{"formula": "TaPd2", "sg": "Immm", "case": "As substituting for Pd, 1 in 18", "xc": "optB88-vdW", "near-Fermi-level density of states (DOS, window half-width ≈ 0.4 eV) [states/eV per atom]": 0.551}
{"formula": "magnesium silicide", "sg": "Pnma, no. 62", "case": "Pb on the Mg site (Pb_Mg) (12-fold site), sublattice concentration 1/16", "xc": "HSE06 hybrid DFT", "near-Fermi-level density of states (DOS, window half-width ≈ 0.4 eV) [states/eV per atom]": 0.174}
{"formula": "Si3C2Ge", "sg": "Pmn21", "case": "(100) surface, 9.3 Å film", "xc": "vdW-DF3-opt2", "electron affinity χ [eV]": 4.88}
{"formula": "SrAg₂TeS", "sg": "Cmcm, no. 63", "xc": "AM05", "remark": "doubtful: it includes the strain energy of another functional's geometry", "enthalpy of formation [eV/atom]": -0.69}
{"formula": "RuIrPd", "sg": "P3m1, no. 156", "case": "(11-20) surface, 5.4-Å-thick slab", "xc": "PET-OMAD-S (machine-learned potential)", "specific surface energy [J m-2]": 2.79}
{"formula": "Zr₂PbO₂", "sg": "I4/mmm, no. 139", "case": "neutral Zr on the Pb site (Zr_Pb), periodic cell with 25 atoms", "xc": "r2SCAN meta-GGA", "average outward displacement of the defect's nearest neighbors [Å]": -0.013, "displacement d_max of the most displaced host atom [Å]": 0.215}
{"formula": "Co2NiAg", "sg": "I4/mmm", "xc": "r2SCAN meta-GGA", "elastic stiffness constant C33 [GPa]": 236.0, "elastic stiffness constant C44 [GPa]": 83.41, "max. atomic spin moment ms [Bohr magnetons]": 2.039}
{"formula": "BaMoF₆", "case": "thin (11-20)-oriented layer, slab thickness of about 11 Å, indexed in the ordered cell, F atoms nearest the surface replaced with Br", "xc": "r2SCAN meta-GGA", "vacuum work function [eV]": 6.31}